r2SCAN+SOC predicts that a Cs atom occupying a Rb lattice site (site 1 of 3) in Rb₃KAu₂Sb₂ [Pm] (1 in 12) (remark: doubtful: it includes the strain energy of another functional's geometry) has a substitution energy of -0.04 eV.
r2SCAN gives Zr substituting for Sc (site 1 of 2) in YSc3Sb4 [Cmmm] (1 in 12) a substitution energy of 0.64 eV.
LDA predicts that a Ba atom occupying a Rb lattice site in RbNbOBr₄ [C2] (1 in 4) (remark: doubtful: it includes the strain energy of another functional's geometry) has a substitution energy of -1.96 eV.
PBEsol predicts that an As atom occupying a P lattice site in NaHgPO₄ [Cmcm] (1 in 4) has a substitution energy of 3.90 eV.
HSE06 gives a P atom occupying a Se lattice site (site 2 of 4) in Ge₈S₃Se₄Te [Cm] (1 in 12) (remark: doubtful: it includes the strain energy of another functional's geometry) a substitution energy of 0.89 eV.
AM05 gives a P atom occupying an As lattice site (site 2 of 3) in InAl₅N₃As₃ [Cm] (1 in 9) (remark: doubtful: it includes the strain energy of another functional's geometry) a substitution energy of -0.44 eV.
vdW-DF-cx gives Sn substituting for Al in PdAl [P213] (1 in 16) (remark: doubtful: it includes the strain energy of another functional's geometry) a substitution energy of 0.96 eV.
optPBE-vdW gives a Sn atom occupying a Sb lattice site (site 1 of 3) in Ga₇As₄Sb₃ [P1] (1 in 6) (remark: doubtful: it includes the strain energy of another functional's geometry) a substitution energy of 0.60 eV.
PBEsol gives Sb substituting for Ge (9-fold site) in Y5Ge6 [Cmmm] (1 in 18) a substitution energy of 0.21 eV.
HSE06 gives As substituting for Pb (9-fold site) in Sr5Pb3F [Fmmm] (1 in 12) a substitution energy of -1.43 eV.
r2SCAN gives an O atom occupying a N lattice site (site 1 of 6) in HfZr₄TiN₆ [P3m1] (1 in 18) a substitution energy of -1.59 eV.
optPBE-vdW predicts that a Mo atom occupying a W lattice site in calcium tungstate [C2/c] (1 in 4) has a substitution energy of 0.48 eV.
MS0 predicts that an Au atom occupying a Pt lattice site (14-fold site) in Mg₄Pt₃ [R3̄m] (1 in 12) (remark: doubtful: it includes the strain energy of another functional's geometry) has a substitution energy of 0.22 eV.
r2SCAN predicts that a Rb atom occupying a Ba lattice site in tetragonal barium titanate (1 in 8) (remark: doubtful: two programs disagree under PBEsol) has a substitution energy of 5.05 eV.
PBEsol predicts that a Zn atom occupying an Al lattice site (site 2 of 2) in Al₂B₄N₅As [R3] (1 in 8) has a substitution energy of 3.21 eV.
rVV10 predicts that a Ge atom occupying an Al lattice site (site 2 of 2) in InAlSb₂ [R3m] (1 in 8) (remark: doubtful: it includes the strain energy of another functional's geometry) has a substitution energy of 0.86 eV.